Computed values

3C-SiC (F-43m) with Se on 3.12% of the Si sites (1.5×10²¹ cm⁻³), periodic array of neutral dopants, at the undoped r2SCAN lattice, site symmetry -43m, no spin-orbit coupling by HSE06 on r²SCAN geometries (remark: not checked against measurements) => theoretical energy gap of the pure host crystal 2.223 eV